Computed values

RPBE on rescaled rev-vdW-DF2 geometries predicts that the atomic O adsorbate on the Sc-terminated ScSi (010) facet (b > a > c, O at 1.7 atoms nm⁻², global-minimum site) (remark: the same calculation in rev-vdW-DF2 missed its lab check on pure metals) has an E_ads(O) vs. H₂O(g) − H₂(g) (exothermic if < 0) of -1.21 eV.